{"compound": "Pb5Se5S", "space_group": "C2/m", "method": "DFT-PBEsol", "enthalpy of formation [eV atom⁻¹]": -0.38}
{"compound": "CdGeTeO6", "space_group": "P-31m", "method": "PBEsol+D3(BJ)", "remark": "doubtful: it includes the strain energy of another functional's geometry", "enthalpy of formation [eV atom⁻¹]": -1.23}
{"compound": "Ge4S5Te3", "space_group": "P3m1", "method": "HSE06+D3(BJ)", "remark": "doubtful: it includes the strain energy of another functional's geometry", "enthalpy of formation [eV atom⁻¹]": -0.14}
{"compound": "AgBGeO4", "space_group": "I-4", "method": "DFT-PBEsol", "enthalpy of formation [eV atom⁻¹]": -1.62}
{"compound": "RbCoGaF6", "space_group": "P-31m", "method": "DFT-PBEsol", "enthalpy of formation [eV atom⁻¹]": -2.29}
{"compound": "Ca2LiGa3Al4", "space_group": "P-4m2", "method": "r2SCAN+rVV10", "enthalpy of formation [eV atom⁻¹]": -0.36}
{"compound": "Ir2NiCuAl2", "space_group": "P4mm", "method": "DFT (LDA)", "remark": "doubtful: it includes the strain energy of another functional's geometry", "enthalpy of formation [eV atom⁻¹]": -0.50}
{"compound": "Hf4CO", "space_group": "Imma", "method": "MS-B86bl", "remark": "doubtful: it includes the strain energy of another functional's geometry", "enthalpy of formation [eV atom⁻¹]": -1.10}
{"compound": "Ga2Al4As3N3", "space_group": "P3m1", "method": "PET-OMat-S (machine-learned potential)", "enthalpy of formation [eV atom⁻¹]": -0.44}
{"compound": "Tl2NbO3F", "space_group": "I4mm", "method": "BLYP", "remark": "doubtful: it includes the strain energy of another functional's geometry", "enthalpy of formation [eV atom⁻¹]": -2.12}
{"compound": "Sc3FeS6", "space_group": "R-3", "method": "DFT-PBEsol", "enthalpy of formation [eV atom⁻¹]": -1.48}
{"compound": "Cd4MgS5", "space_group": "I-4m2", "method": "PET-MAD-S 1.6+D3(BJ) (machine-learned potential)", "enthalpy of formation [eV atom⁻¹]": -1.03}
{"compound": "LiGaSTe", "space_group": "Cc", "method": "PET-MAD-S 1.6 (machine-learned potential)", "enthalpy of formation [eV atom⁻¹]": -0.96}
{"compound": "MnNi7", "space_group": "Im-3m", "method": "DFT-r2SCAN", "enthalpy of formation [eV atom⁻¹]": 0.01}
{"compound": "HgGe2SnTe4", "space_group": "Cmmm", "method": "rMS-RPBEl", "remark": "doubtful: it includes the strain energy of another functional's geometry", "enthalpy of formation [eV atom⁻¹]": -0.09}
{"compound": "Ta2In2O2BrCl7", "space_group": "P1", "method": "DFT (LDA)", "remark": "doubtful: it includes the strain energy of another functional's geometry", "enthalpy of formation [eV atom⁻¹]": -1.92}